HSE06 run on gallium arsenide, As antisite on the Ga site neighboring As-site O, charge 0, spin 1/2, about C3v symmetry, nucleus: Ga with 4 As at 2.45 to 2.46 Å, 11.96 Å from the atom with the most spin, mean of 3 alike (remark: this charge is never the stable one; the cell is far too small for this state; rough, as it's sensitive to the k-mesh; the isotropic part lacks core polarization) finished: gallium-69 hyperfine parameter along the principal axis of weakest coupling = 56.2 MHz, gallium-69 hyperfine parameter along the principal axis of second-strongest coupling = 56.5 MHz, gallium-69 hyperfine parameter along the principal axis of strongest coupling = 58.0 MHz
r2SCAN run on an extra K atom in amorphous Ni55W45, relaxed from the largest voids, mean over sites (remark: a learned potential made the glass) finished: QTAIM charge of K at the saddle point of the hop with the smallest migration barrier = 0.47 e, Bader volume of K at the saddle point of the lowest-barrier hop = 12.6 Å3, magnetic moment of K at the easiest hop's saddle = 0 Bohr magnetons, nearest-neighbor distance of K at the saddle point of the lowest-barrier hop = 2.42 angstrom